Calculated properties

Compound	Case	Theory	Remark	Result
W (110), bare	bis(tert-butylimido)bis(dimethylamido)molybdenum adsorbed on a full inhibitor layer of ethanol (bound by EtOH → C2H5O* + ½ H2; 6.7 per nm²), less one molecule per cell,, lateral cell area: 1.48 nm²	r2SCAN+rVV10	the reference layer relaxed to a lower form	shortest distance from the molecule's H to an inhibitor's H 2.28 Å; height of the precursor's Mo above the undisturbed layer's top heavy atom 3.7 Å; net Bader charge of the adsorbed molecule 0.01 e
bare Ru(0001)	(cyclopentadienyl)tris(dimethylamido)hafnium adsorbed on a full inhibitor layer of 2,2,6,6-tetramethyl-3,5-heptanedione (enol) (bound by Hthd → C11H19O2* + ½ H2; 1.9 per nm²), 1.57 nm² cell	r2SCAN+rVV10	-	shortest distance from the molecule's H to an inhibitor's H 2.25 Å; height of the precursor's Hf above the undisturbed layer's top heavy atom 3.6 Å; net Bader charge of the adsorbed molecule 0.00 e